crystal  symmetry  functional  remark  ΔEf [eV per atom]
cesium sodium cadmium phosphide (CsNaCd2P2)  No. 164  PET-OMat-S (machine-learned potential)  -  -0.31
Ta-Nb-Mo-W compound Ta4Nb2Mo3W3  No. 139  DFT-LDA  doubtful: it includes the strain energy of another functional's geometry  -0.12
gadolinium indate  No. 167  MACE-MPA-0 (machine-learned potential)  -  -2.54
AgAuAs2O4  No. 6  optB88-vdW  -  -0.76
magnesium tantalate  No. 44  HSE  -  -2.90
Ba2Au3Pb  Pmm2  GGA-PBEsol  -  -0.61
silver lead bromide (Ag2PbBr4)  No. 12  MACE-MPA-0 (machine-learned potential)  -  -0.74
V-Al compound V2Al  No. 63  r²SCAN  -  -0.20
BaSrZnTeO6  Cm  SevenNet-0 (machine-learned potential)  -  -2.01
copper iridium sulfide (CuIrS2)  No. 11  r²SCAN  -  -0.40
Hf-Ir-Cu compound HfIr2Cu  No. 123  optPBE-vdW  -  -0.63
Ag4Sn2Se3STe2  No. 1  MACE-MPA-0+D3(BJ) (machine-learned potential)  -  -0.17
hafnium tantalum indium carbide (Hf2TaInC)  No. 123  GGA-PBEsol  -  -0.39
MgPb2SSe2  Cmc21  GGA-PBEsol  -  -0.75
rhodium copper silicide (Rh2CuSi)  No. 123  MACE-MPA-0 (machine-learned potential)  -  -0.51
ordered Ge0.75Si0.25  No. 156  r²SCAN  -  0.02